Computed values

Task: estimate the OFR2 result for tetragonal AuCuZn2 in P4/mmm (on the lattice of Pt2AuCu).
Answer: calculated bandgap energy 0.00 eV

Task: estimate the rVV10 result for ReMo2S4SeTe in Cm.
Answer: calculated bandgap energy 0.00 eV

Q: What does DD-r2SCANH+SOC give for rhombohedral MgO6S2 in R3?
A: The calculated bandgap energy is 9.47 eV.

Task: estimate the HSE06 result for monoclinic Br2FHRb4 in P2/m.
Answer: calculated bandgap energy 4.71 eV

Q: What does AM05 give for Zn2LaPtGa in I4mm?
A: The calculated bandgap energy is 0.00 eV.

Q: What does PBEsol give for tetragonal AuLiPtTi in I-4m2 (on the lattice of TiPtAuCu)?
A: The calculated bandgap energy is 0.00 eV.

Task: estimate the HSE06 result for orthorhombic HNSr in Cmcm.
Answer: calculated bandgap energy 2.44 eV

Q: What does HISS give for IrGa in Pnma?
A: The calculated bandgap energy is 0.00 eV.

Q: What does HSE06 give for indium monoantimonide-I (+1.2% uniaxial strain along [110]) (remark: doubtful: the gap is so narrow that the bands may be crossed or inverted)?
A: The calculated bandgap energy is 0.07 eV.
As measured, unstrained InSb (sphalerite, F-43m) has a band gap of 0.17 eV (300 K, direct).

Task: estimate the HSE06 result for tetragonal Li2MgSiTe4 in I-42m (+2% uniaxial strain along [100]).
Answer: calculated bandgap energy 2.23 eV

Task: estimate the HISS result for hexagonal cobalt monoboride (CoB) in P6_3/mmc (on the lattice of PtB).
Answer: calculated bandgap energy 0.00 eV
As measured, unstrained CoB (Pnma) has a band gap of 0 eV (a metal, no gap).

Task: estimate the optB88-vdW result for monoclinic Cl4GaSeTa in C2.
Answer: calculated bandgap energy 1.77 eV

Q: What does HSE06 give for rhombohedral FeHf2Mn3 in R-3m (+2% uniaxial strain along [0001], other dimensions held)?
A: The calculated bandgap energy is 0.00 eV.

Q: What does r2SCAN give for Ti6InBi in P-6m2?
A: The calculated bandgap energy is 0.00 eV.

Task: estimate the r2SCAN result for Sn7C in P-43m (+3% shear strain between [001] and [110]).
Answer: calculated bandgap energy 0.00 eV

Task: estimate the rMS-RPBEl result for cubic MgNiPtZn in F-43m (on the lattice of MgIrPtZn).
Answer: calculated bandgap energy 0.00 eV

Task: estimate the HSEsol result for trigonal Mg3S4Se2Zn3 in P3m1 (on the lattice of Cd3Zn3S4Se2).
Answer: calculated bandgap energy 2.49 eV

Task: estimate the rSCAN result for hexagonal Al2B6Zn in P6/mmm (on the lattice of MgAl2B6).
Answer: calculated bandgap energy 0.00 eV

Task: estimate the LDA result for hexagonal GaLaSi in P-6m2.
Answer: calculated bandgap energy 0.00 eV

Task: estimate the HSE03 result for tetragonal HfNbO4 in I-4m2 (at 4 GPa).
Answer: calculated bandgap energy 0.00 eV

Q: What does HSE06 give for tetragonal Ba2BiK2Sb in P-4m2?
A: The calculated bandgap energy is 1.46 eV.

Task: estimate the SCAN+rVV10 result for orthorhombic ScSn2 in Cmcm.
Answer: calculated bandgap energy 0.00 eV

Task: estimate the HSE06 result for tetragonal niobyl arsenate (NbAsO5) in P4/n.
Answer: calculated bandgap energy 4.83 eV

Q: What does HSEsol give for tetragonal B2NP in P-4m2 (+2.4% biaxial strain in the (110) plane)?
A: The calculated bandgap energy is 1.73 eV.

Q: What does rVV10 give for trigonal CdI6Sr2 in P-31m (at 3 GPa)?
A: The calculated bandgap energy is 1.76 eV.

Q: What does r2SCAN give for tetragonal AgAl2NiRu in I4mm (+2.25% biaxial strain in the (001) plane, other dimensions held)?
A: The calculated bandgap energy is 0.00 eV.

Q: What does r2SCAN50+SOC give for SnPbZn2SeTe3 in Pm (on the lattice of SnPbCd2SeTe3)?
A: The calculated bandgap energy is 2.53 eV.

Q: What does HSE03 give for orthorhombic GeHfO8Si2 in Cmmm?
A: The calculated bandgap energy is 4.82 eV.

Task: estimate the HSE06 result for monoclinic Br2I4NaRb2Rh in C2/m (at 1 GPa).
Answer: calculated bandgap energy 2.06 eV

Task: estimate the HSEsol result for Ag3CuAu2Sn2 in Amm2 (on the lattice of Ag3CuNi2Sn2).
Answer: calculated bandgap energy 0.00 eV

Task: estimate the HSE06 result for Cu4TiS4 in I-42m.
Answer: calculated bandgap energy 2.38 eV

Q: What does r2SCAN+rVV10 give for rhombohedral CsO3RbSn2 in R-3m (at 6 GPa)?
A: The calculated bandgap energy is 0.75 eV.